Calculated properties

AlMe2(OiPr) adsorbed on Ru(0001), with a quarter layer of O in hcp hollows (2×2) (coverage 0.99 per nm², intact) was studied in r²SCAN+rVV10, where its shortest O-Ru bond length between adsorbate and surface equals 2.16 Å, its shortest Al-O bond length between adsorbate and surface equals 1.86 Å, its largest change in d(Al–O) from the free to the adsorbed molecule equals 0.164 Å, its largest change in d(C–O) from the free to the adsorbed molecule equals 0.043 Å and its largest change in d(Al–C) from the free to the adsorbed molecule equals 0.026 Å.